Simulation summary

We ran r2SCAN+rVV10 on tetragonal Cs$_{2}$GeXeF$_{6}$ in I4/mmm, no. 139 and found that its ρ is 4.46 g/cm3, its decomposition energy (negative if stable) is 36 meV atom⁻¹ and its crystal binding energy relative to isolated atoms is 3.83 eV atom⁻¹.

We ran r²SCAN on hexagonal Co$_{2}$HfSi in P6$_{3}$/mmc, no. 194 and found that its ρ is 10.04 g/cm3, its decomposition energy (negative if stable) is 137 meV atom⁻¹, its crystal binding energy relative to isolated atoms is 5.62 eV atom⁻¹ and its total DOS at the Fermi energy is 0.71 per eV per atom.

When hexagonal Rh$_{2}$Pt$_{7}$B in P-6m2, no. 187 is calculated with r²SCAN, the cell volume per atom is 14.2 Å³/atom.

When hexagonal Er$_{3}$Re$_{2}$Si$_{3}$ in P6$_{3}$/mcm, no. 193 is calculated with r²SCAN, the formation energy per atom is -0.51 eV atom⁻¹.